interstitial Cl in amorphous In-Ga-Zn oxide (In:Ga:Zn = 2:1:2), mean over sites | DD-PBE0 (remark: a learned potential made the glass; not checked against measurements; a lower hop is often missed; one hop doesn't show how mobile it is) | minimum hopping barrier Eb of Cl in charge state -1 1.34 eV
pristine (111) facet of Au, ordered monolayer of the carboxylic acid C13H10O2 (R-COOH → RCOO* + ½ H2, R = biphenyl-4-yl) | optB88-vdW on rev-vdW-DF2 geometries (remark: not checked against measurements; without the herringbone reconstruction; a small difference, which magnifies errors) | differential reaction energy per molecule from 3.43 to 3.92 molecules/nm² (negative = favorable) -0.6 eV | differential reaction energy per molecule from 3.92 to 4.58 molecules/nm² (negative = favorable) -1.8 eV
a 3-atom W cluster on TiN(111), with a full layer of NH in the places of the next N | r2SCAN+rVV10 (remark: an idealized termination; this method missed its lab check; reactions weren't searched for, so a lower one may exist) | energy of the surface-bond-breaking configuration relative to the lowest-energy intact configuration -4.00 eV
chlorinated rutile TiO2(110), with 2.6 terminal Cl and 2.6 bridging Cl per nm², surface Ti atom (bonded to 5 O, and to O of the adsorbate; 2.5 Å below the adsorbate-free surface's top heavy atom) beside intact adsorbed HCOOH, coverage 0.87 per nm² | PBEsol ΔSCF on r2SCAN+rVV10 geometries (remark: its lab check passed, but had no case like this; its calibration, in a metal, may not carry over; less sure, as electrons probably drifted into a level that the hole pulls down; less sure for a transition metal in a compound) | Ti 2p3/2 binding energy (referenced to the vacuum level of the adsorbate-free surface, calibrated to one measured line) 463.96 eV
In-Ga-Zn oxide (amorphous, 4:1:1 metal atomic ratio), In atom (with a share of the trapped electrons; neighbours O at 2.09, 2.14, 2.15 and 2.20 Å; nearest metal In at 2.77 Å; 5.42 Å from the defect) at interstitial H (charge -1; as a hydroxyl; nearest metals Ga at 2.5 Å, Ga at 2.5 Å, In at 2.6 Å, In at 2.7 Å and In at 2.8 Å) | HSE06 on r2SCAN geometries (remark: such values missed their lab check, which had only other elements; a learned potential made the glass; the structure isn't a minimum in HSE06; metals trap two of the electrons, and in HSE06 such forms are almost never as stable as charge +1) | quadrupole coupling constant C_Q of ¹¹⁵In 328 MHz | quadrupolar asymmetry parameter ηQ 0.38
gas-phase reaction AlH(C2H5)2 + H2 → AlH2(C2H5) + C2H6 | PW6B95-D3(BJ)//ωB97X-D3(BJ) (remark: the same calculation in ωB97M-V missed its lab check on activation energies) | enthalpic barrier at 298 K from infinitely separated reactants along the singlet reaction path 96.9 kJ/mol
an extra Sc atom in fluorosilicate glass (SiOF) with 7% F, mean over cells' lowest sites | PBEsol on r2SCAN geometries (remark: not checked against measurements; the glass is a bond-switching model) | (+3/+2) level relative to the valence band maximum 1.45 eV | (+2/+1) level relative to the valence band maximum 1.62 eV | (+1/0) level relative to the valence band maximum 4.68 eV
a 5-layer stack of MoSe2 in AbA CaC AbA BcB CaC stacking, sites lettered from the bottom, anions in capitals | r2SCAN+rVV10 (remark: not checked against measurements) | VB edge position at Γ relative to E_vac on the upper side -5.302 eV | share of the VBM partial charge density in layer 1 from the bottom 1 % | share of the VBM partial charge density in layer 2 from the bottom 8 % | share of the VBM partial charge density in layer 3 from the bottom 28 % | share of the VBM partial charge density in layer 4 from the bottom 46 % | share of the VBM partial charge density in layer 5 from the bottom 17 %